compound; space group; theory; remark; result
ordered NiPtGe₀.₅Si₁.₅; Pm; RPBE; doubtful: it includes the strain energy of another functional's geometry; formation energy -0.47 eV/atom
GeBi₂S₂Te₂; R3m; rVV10; -; electron effective mass 0.21 m_e